Calculated properties

alpha-Al<sub>2</sub>O<sub>3</sub> in R-3c, interstitial W, net spin 0 μB at charge 0 and 1 μB at charge -1 | r²SCAN (remark: one charge is never the lowest (negative U)) | offset ΔQ of the potential energy curve minima for charge states 0 and -1: 7.64 amu^½ Å | largest atom displacement on changing charge state, 0/-1: 1.27 Å
interstitial H near the interface of amorphous Al2O3 on SnO(001), 4.9 Å into the amorphous Al2O3 from interface 2, bonded to 1 O at charge +1, bonded to 2 Al at charge -1 | HSE06+D3(BJ) (remark: one site in one model; one charge is only metastable; its depth differs with its charge; this method missed its lab check; includes rebonding) | total mass-weighted displacement, 0/-1: 8.9 amu^½ Å
Ga_Si substitutional defect near the Si<sub>3</sub>N<sub>4</sub>/Al<sub>0.25</sub>Ga<sub>0.75</sub>N interface, polar-face model, 1.9 Å into the amorphous Si3N4 from interface 1, the metal face, (0001), of Al0.25Ga0.75N against Si3N4, at a site bonded to 4 N | HSE06 (remark: one site in one model; a metastable level; includes a wider rearrangement of the stack; involves a charge at which the stack's own anions bond to each other; the defect moves or rebonds away from this site; this method missed its lab check; includes rebonding) | total mass-weighted displacement, +1/0: 23.7 amu^½ Å
zinc-blende GaAs in F-43m, interstitial Ti, net spin 2 μB at charge +2 and 3 μB at charge +1 | HISS | offset ΔQ of the potential energy curve minima for charge states +2 and +1: 1.55 amu^½ Å | largest atom displacement on changing charge state, +2/+1: 0.09 Å
near-interfacial C_i defect in the Al<sub>2</sub>O<sub>3</sub>-on-4H-SiC(0001) structure, 4.0 Å into the amorphous Al2O3 from interface 2, the C face, (000-1), of 4H-SiC against Al2O3, bonded to 1 Al + 2 O at charge +2, bonded to 5 Al at charge -4 | HSE06 (remark: one site in one model; the glass itself may hold the carrier; includes a wider rearrangement of the stack; its depth differs with its charge; this method missed its lab check; includes rebonding) | total mass-weighted displacement, 0/-3: 26.8 amu^½ Å
cubic Y<sub>2</sub>O<sub>3</sub>, Si incorporated on the Y sublattice, on the Y site with 6 O neighbours at a mean 2.28 Å, net spin 1 μB at charge 0 and 0 μB at charge -1, in a metastable form at charge 0 | HISS (remark: it has rearranged away from the named sites; one charge is never the lowest (negative U)) | offset ΔQ of the potential energy curve minima for charge states 0 and -1: 2.42 amu^½ Å | largest atom displacement on changing charge state, 0/-1: 0.15 Å
C in Fd-3m, Sn on C's site next to interstitial H, net spin 0 μB at charge +1 and 1 μB at charge 0 | HSE06 (remark: the pair isn't bound at some charges) | offset ΔQ of the potential energy curve minima for charge states +1 and 0: 2.18 amu^½ Å | largest atom displacement on changing charge state, +1/0: 0.78 Å
MgO in Fm-3m, Ni on Mg's site, net spin 2 μB at charge 0 and 1 μB at charge -1 | HISS | offset ΔQ of the potential energy curve minima for charge states 0 and -1: 1.40 amu^½ Å | largest atom displacement on changing charge state, 0/-1: 0.15 Å